DFT results

At the r2SCAN meta-GGA level, hexagonal Al1 H1 Na1 P1 in P6$_3$mc shows an a-axis length of 3.858 angstrom and a lattice parameter c of 10.75 angstrom.
According to DFT-LDA, the orthorhombic Cu1 Hf1 S3 Tl1(110) surface in Cmcm (3.5 Å thick layer) (remark: doubtful: the gap is so narrow that the bands may be crossed or inverted) has a calculated smallest direct gap of 0.114 eV.
According to mTASK, tetragonal Mg1 Mo1 Pd6 in P4/mmm has a density of states N(E) averaged over approximately E$_F$ ± 0.4 eV of 0.482 states/eV per atom.
At the HSE06 hybrid DFT level, the neutral Hf vacancy (site 4 of 4) in monoclinic C2 Hf4 N3 Nb1 in Cm (supercell size: 30 atoms) shows a density of states N(E) averaged over approximately E$_F$ ± 0.4 eV of 0.199 states/eV per atom.
At the r2SCAN meta-GGA level, the neutral Ti vacancy (site 1 of 3) in monoclinic Mg1 Ni6 Ti5 in C2/m (supercell size: 24 atoms) shows a largest displacement magnitude among host-lattice atoms of 1.156 angstrom.
At the DFT (PBEsol) level, monoclinic Ir1 Ni1 O4 in P2/c (remark: doubtful) shows a Voigt–Reuss–Hill shear modulus of 96.93 GPa, a VRH-averaged elastic modulus E of 252.8 GPa, a Poisson's ratio (Voigt–Reuss–Hill average) of 0.304, a longitudinal sound velocity v$_l$ (polycrystalline) of 6.146 km s⁻¹, a v$_t$ (polycrystal) of 3.261 km s⁻¹ and a θ$_D$ from the mean sound velocity of 511.2 K.
According to r2SCAN meta-GGA, the monoclinic F6 Sr1 Te1(100) surface in C2/m (8.9 Å thick layer) has a calculated smallest direct gap of 5.574 eV.
At the rVV10 level, the neutral Ba vacancy (13-fold site) in tetragonal Ba2 Mg1 Sr1 in P4mm (supercell size: 32 atoms) shows a density of states N(E) averaged over approximately E$_F$ ± 0.4 eV of 1.418 states/eV per atom.
At the SCAN+rVV10 level, hexagonal Hf3 Mn1 Sc3 Te2 in P$\bar{6}$2m (remark: doubtful: it includes the strain energy of another functional's geometry) shows a formation energy of -0.59 eV/atom.
At the r2SCAN+D3(BJ)-ATM level, Sn substituting for Sb in Sc2SbSe in P-6m2 (1 in 12) shows a density of states N(E) averaged over approximately E$_F$ ± 0.4 eV of 0.463 states/eV per atom.
At the vdW-DF3-opt1 level, the (001) surface of CsF2 in I4/mmm (14.2 Å film) shows an EA of 6.82 eV.
According to HSE06 hybrid DFT, the neutral O vacancy (next to 1 Te) in monoclinic O4 Sr1 Te1 in C2/c (24-site supercell, all Δμ = 0 relative to the elemental phases) has a defect formation enthalpy ΔH$_f$ of 1.56 eV.